Within ωB97M-V//ωB97X-D3(BJ), the gas-phase dissociation InCl2(NHtBu)⁻ → InCl(NHtBu)⁻ + Cl (remark: not checked against measurements) is found to have a D(0 K) of 3.04 eV.